First-principles data

- ZnInGaO4 (space group R3m), K on Ga's site: DFT-r2SCAN unpaired electrons (charge -1) 1, unpaired electrons (charge -2) 0.0
- cubic InAs (space group F-43m), B incorporated on the As sublattice (B_{As}): r2SCAN+rVV10 unpaired electrons (charge 0) 0.0, unpaired electrons (charge -1) 1, unpaired electrons (charge -2) 0.0, local moment on the B atom (charge -1, in its PAW sphere) 0.07 μB